formula	case	theory	remark	zero-frequency relative permittivity along a	static dielectric tensor component ε$_{bb}$	static ε$_{r}$ along c
anatase TiO2 with 2 In for Ti and 1 W for Ti in 8 formula units	lowest arrangement found, stress-free, space group P1, the ideal anatase cell's axes a ≤ b, single domain at 0 K and fixed strain	r2SCAN+rVV10 with its own Born charges and ε∞	this method missed its lab check; the cell is polar, so this may be a frozen ferroelectric's response	40.5	78.0	19.9
DyAlO$_{3}$ (perovskite)	stress-free, space group Pnma, pseudocubic axes a ≤ b ≤ c, single domain at 0 K and fixed strain	r2SCAN+rVV10 with PBEsol's Born charges and ε∞	-	16.0	16.8	16.8
RP-structured Sr$_{3}$Ti$_{2}$O$_{7}$	(001) film at +0.5% biaxial strain, space group I4/mmm, the ideal Ruddlesden-Popper cell's axes a ≤ b, single domain at 0 K and fixed strain	r2SCAN+rVV10 with its own Born charges and ε∞	this method missed its lab check	222	222	25.8
CaHfO$_{3}$ (perovskite)	stress-free, space group Pnma, pseudocubic axes a ≤ b ≤ c, single domain at 0 K and fixed strain	LDA	-	38.6	23.9	23.9
CaGeO$_{3}$ (perovskite)	stress-free, space group Pnma, pseudocubic axes a ≤ b ≤ c, single domain at 0 K and fixed strain	r2SCAN+rVV10 with its own Born charges and ε∞	-	17.2	17.2	17.2
RP-structured Ca$_{4}$Zr$_{3}$O$_{10}$	stress-free, space group P21/c, the ideal Ruddlesden-Popper cell's axes a ≤ b, single domain at 0 K and fixed strain	r2SCAN+rVV10 with PBEsol's Born charges and ε∞	the Ruddlesden-Popper cell can't hold tilts that may lower it	26.2	26.2	22.9